DFT results

Within r²SCAN+rVV10, a Cu self-adatom on Cu(100) with 25 at.% Pt in the outermost layer (remark: this method missed its lab check on metal adatoms; the added element's arrangement is assumed) is found to have an adsorption energy relative to the free atom (negative = bound) of -3.516 eV.
Within r²SCAN+rVV10, a single Cu adatom on Mo(110) with Au in a quarter of its top layer (remark: this method missed its lab check on metal adatoms; the added element's arrangement is assumed) is found to have an adsorption energy relative to the free atom (negative = bound) of -3.739 eV.
a single Ru adatom on Ru(0001) with Ag in a quarter of its top layer was studied in r²SCAN+rVV10 (remark: this method missed its lab check on metal adatoms; the slab's magnetism may be an artefact; the added element's arrangement is assumed), where its adsorption energy relative to the free atom (negative = bound) equals -5.664 eV.
a single Mo adatom on O-covered Rh(111) (θ_O = 0.25 ML) was studied in r²SCAN+rVV10 (remark: this method missed its lab check on metal adatoms; the adatom is metastable, as it's lower once it enters or rearranges the surface; the slab's magnetism may be an artefact; the added element's arrangement is assumed), where its adsorption energy relative to the free atom (negative = bound) equals -5.406 eV.
Within RPBE, an isolated Ir adatom on W(110) under 1.5% biaxial compressive strain (remark: the same calculation in r2SCAN+rVV10 missed its lab check on metal adatoms) is found to have an adsorption energy relative to the free atom (negative = bound) of -7.044 eV.
W on graphene (one adsorbed atom) was studied in r²SCAN+rVV10 (remark: this method missed its lab check on metal adatoms; functionals disagree on its spin), where its adsorption energy relative to the free atom (negative = bound) equals -0.584 eV.
Within r²SCAN+rVV10, one ruthenium adatom on a 1×1 commensurate copper overlayer two atomic layers thick on Ir(111) (remark: this method missed its lab check on metal adatoms; the adatom is metastable, as it's lower once it enters or rearranges the surface; it's partly embedded in the top layer; the added element's arrangement is assumed) is found to have an adsorption energy relative to the free atom (negative = bound) of -3.833 eV.